Simulation summary

compound; symmetry; method; volume [Å³ per atom]
monoclinic Ba₃Sr₃S₂Se₄; #5; optB88-vdW; 32.3